With DD-r²SCANH with spin-orbit coupling, we obtain for monoclinic CaSrBa2Li2Si2N6 (Cc) a difference between the lowest direct and fundamental band gaps (E_dir − Eg) in DD-r2SCANH of 0.00 eV.
Calculations on tetragonal Co2Ti2GeTe (P-4m2) with DD-r²SCANH with spin-orbit coupling yield a difference between the lowest direct and fundamental band gaps (E_dir − Eg) in DD-r2SCANH of 0.02 eV.
Calculations on monoclinic Na2Sr3O8 (C2/c) with DD-r²SCANH with spin-orbit coupling yield a difference between the lowest direct and fundamental band gaps (E_dir − Eg) in DD-r2SCANH of 0.00 eV.
With DD-r²SCANH with spin-orbit coupling, we obtain for monoclinic GaMgAgSe3 (Cm) a difference between the lowest direct and fundamental band gaps (E_dir − Eg) in DD-r2SCANH of 0.05 eV.
With DD-r²SCANH with spin-orbit coupling, we obtain for cubic LaSr3H9 (Pm-3m) a difference between the lowest direct and fundamental band gaps (E_dir − Eg) in DD-r2SCANH of 0.96 eV.
Calculations on tetragonal PbO (P4/nmm) with DD-r²SCANH with spin-orbit coupling yield a difference between the lowest direct and fundamental band gaps (E_dir − Eg) in DD-r2SCANH of 0.70 eV.
With DD-r²SCANH with spin-orbit coupling, we obtain for monoclinic Ca2SrGeS4 (P21/c) a difference between the lowest direct and fundamental band gaps (E_dir − Eg) in DD-r2SCANH of 0.00 eV.
With DD-r²SCANH with spin-orbit coupling, we obtain for calcite-type GaBO3 (R-3c) a difference between the lowest direct and fundamental band gaps (E_dir − Eg) in DD-r2SCANH of 0.00 eV.